Simulation summary

HSEsol gives the Co-Ni compound Co5Ni in No. 65 ([100] axis strained uniaxially by -0.8%) a magnetic moment per atom of 1.72 μ_B/atom.
DFT-HSE06 gives the Fe-Co compound FeCo8 in No. 139 a magnetic moment per atom of 1.98 μ_B/atom.
DFT-PBEsol predicts that iron aluminum germanide (Fe2AlGe) in No. 139 has a magnetic moment per atom of 0.06 μ_B/atom.
DFT-PBEsol predicts that the Ru-Co-Ni compound Ru6CoNi3 in No. 99 (remark: doubtful) has a magnetic moment per atom of 0.09 μ_B/atom.
DFT-HSE06 predicts that Tl2CaMn2Te4 in C2/m has a magnetic moment per atom of 0.00 μ_B/atom.
SCAN+rVV10 gives Mn4Co8SnPb3 in Pm-3m (+1.6% uniaxial strain along [001]) a magnetic moment per atom of 1.37 μ_B/atom.
DFT-r2SCAN gives the Mo-Co-Cu compound MoCo4Cu in No. 97 a magnetic moment per atom of 0.94 μ_B/atom.
DFT-HSE06 gives manganese monoselenide (MnSe) in No. 164 (remark: not the ground state) a magnetic moment per atom of 2.31 μ_B/atom.
DFT-HSE06 gives sodium plutonium oxide (Na3PuO4) in No. 69 ((001)-plane biaxial strain: +2.4%) a magnetic moment per atom of 0.38 μ_B/atom.
r²SCAN+D3(BJ) gives NbMo2Se4Te2 in No. 187 (+1.6% strain along the [11-20] axis, no transverse cell relaxation) a magnetic moment per atom of 0.09 μ_B/atom.
DFT-r2SCAN predicts that Pd6MnNiS8 in P2/m has a magnetic moment per atom of 0.25 μ_B/atom.
BEEF-vdW gives zirconium tantalum chromium carbide (ZrTaCrC) in No. 187 a magnetic moment per atom of 0.19 μ_B/atom.
DFT-PBEsol predicts that manganese cobalt boride (MnCo2B4) in No. 71 (up-down-up-down spin configuration) has a magnetic moment per atom of 0.00 μ_B/atom.
PBEsol+SOC gives Tb3Ga5O12 in Ia-3d a magnetic moment per atom of 0.89 μ_B/atom.
MS2 predicts that barium lanthanum iron oxide (BaLaFe2O6) in No. 123 (remark: doubtful: the run may have ended in a false, metastable or unconverged electronic or spin state) has a magnetic moment per atom of 0.35 μ_B/atom.
DFT-PBEsol gives V2Ni5Pd5 in Pmmm (on the lattice of Nb2Ni5Pd5) a magnetic moment per atom of 0.00 μ_B/atom.
LDA+SOC gives the Co-Ni compound Co3Ni in No. 166 ((0001)-plane biaxial strain: +1.5%) a magnetic moment per atom of 1.33 μ_B/atom.
PBEsol+SOC predicts that the Co-Mn compound Co2Mn3 in No. 12 (remark: not the ground state) has a magnetic moment per atom of 0.00 μ_B/atom.
DFT-PBEsol gives barium ruthenium iron sulfide (Ba3RuFe2S9) in No. 164 a magnetic moment per atom of 0.66 μ_B/atom.
DFT-HSE06 predicts that barium iron iridium oxide (BaFeIrO6) in No. 149 (pressurized to 1.5 GPa) (remark: doubtful) has a magnetic moment per atom of 0.11 μ_B/atom.
optB86b-vdW predicts that manganese vanadium selenide (MnVSe3) in No. 11 ((001)-plane biaxial strain: +2.25%) has a magnetic moment per atom of 0.00 μ_B/atom.
DFT-HSE06 predicts that the Pd-Pt-Ni compound PdPt4Ni3 in No. 139 ((110)-plane biaxial strain: +0.5%) has a magnetic moment per atom of 0.62 μ_B/atom.
DFT-PBEsol predicts that the Sc-Fe-Co compound Sc4FeCo in No. 123 has a magnetic moment per atom of 0.10 μ_B/atom.
DFT-PBEsol gives magnesium ruthenium cobalt carbide (MgRuCo2C) in No. 123 ((001)-plane biaxial strain: -3%) a magnetic moment per atom of 0.00 μ_B/atom.